Calculated properties

## amorphous In-Ga-Zn-O (In:Ga:Zn = 1:1:4), O atom (bonded to 2 In and 1 Zn; 3.05 Å from the defect) at an O vacancy holding two H (charge 0; as two H on metals; the missing O was bonded to 1 In and 3 Zn; nearest metals Zn at 1.9 Å, Zn at 2.1 Å, Zn at 2.3 Å, In at 2.6 Å and Zn at 3.1 Å)
LAK on r2SCAN geometries results
remark: such values missed their lab check; a learned potential made the glass
C_Q(¹⁷O): 4.86 MHz

## amorphous Ga-Zn oxide (Ga:Zn = 1:5), H atom (of a hydroxyl; nearest O at 0.973 and 2.40 Å; its O has Zn at 2.02 Å (which has 4 O), Zn at 2.08 Å (4 O), Zn at 2.15 Å (4 O)) at interstitial H (charge -1; as a hydroxyl; nearest metals Zn at 2.4 Å, Zn at 2.4 Å, Zn at 2.4 Å, Ga at 2.9 Å and Zn at 2.9 Å)
HSE06 on r2SCAN geometries results
remark: such values missed their lab check, which had only other elements; a learned potential made the glass; metals trap two of the electrons, and in HSE06 such forms are almost never as stable as charge +1
NQCC C_Q for ²H: 0.280 MHz
electric field gradient asymmetry parameter: 0.01

## Ti–O bond cleavage in Ti(OH)2F-OTi(OH)3 (a cluster model of TiO2) by H2O2 in aqueous solution with the reagent's O–O bond left intact, 3 added explicit waters, c(etchant) = 1 mol/L, via initial addition of the new group to the metal
r2SCAN-D4/SMD//B3LYP-D4 results
remark: this method missed its lab check; in ωB97M-V/SMD it lies below a neighboring minimum, so is no barrier from that side; includes the metal's uptake of water; the metal may hold too few waters; forms with a further bridge, which can be much lower, were left out
relative Gibbs energy of transition state 3 (Ti-O formation and 2 H transfers, separated reactants = 0, 25 °C): -35.9 kJ mol⁻¹

## amorphous In-Ga-Zn-O (In:Ga:Zn = 1:4:1), Ga atom (bonded to 4 O; 2.83 Å from the defect) at an O vacancy (charge 0; the missing O was bonded to 3 Ga; nearest metals Ga at 1.4 Å, Ga at 1.6 Å, Ga at 2.1 Å, Ga at 2.8 Å and Ga at 3.4 Å)
LAK on r2SCAN geometries results
remark: such values missed their lab check; a learned potential made the glass
⁷¹Ga quadrupolar coupling constant C_Q: -14.3 MHz

## elementary step SiH3N(CH3)2* + * → N(CH3)2* + SiH3* on Mo(321)
RPBE//rev-vdW-DF2 results
remark: it probably has a faster way to split
forward activation barrier from the adsorbed reactant: 0.18 eV
apparent activation barrier, referenced to the gas-phase reactant: -1.53 eV

## cubic W (Im-3m, cubic), compressed along the [110] axis, cell otherwise free to relax
r²SCAN results
change in volume when compressed to 0.8% strain: -0.3 %
change in volume when compressed to 2% strain: -0.8 %
change in volume when compressed to 4% strain: -1.5 %
change in volume when compressed to 6% strain: -2.1 %
change in volume when compressed to 8% strain: -2.5 %
change in volume when compressed to 10% strain: -2.6 %

## cleavage of the Si-N bond in SiH(NH2)2-NHSiH3 (a model cluster for hydrogen-rich silicon nitride or polysilazane) by aqueous HF, extra explicit waters: 3, etchant: 1 M, mechanism: associative
DLPNO-CCSD(T)/CBS//B3LYP-D4 plus ωB97M-V/SMD solvation results
remark: this method missed its lab check; the change with temperature is unreliable; probably overstates the barrier, as another protonated group would leave first; ωB97M-V's Si-N barriers are far below those from measured etch rates
log10(k_Eyring/s⁻¹) per bond at 80 °C with 1 mol/L etchant: 2.9

## the gas-phase reaction GaF3(NH3) → GaF3 + NH3
PBE0-D3(BJ) results
remark: this method missed its lab check
reaction enthalpy for bond cleavage at 298 K: 151.4 kJ mol⁻¹
ΔrS(298 K, 1 bar): 134 J/(mol K)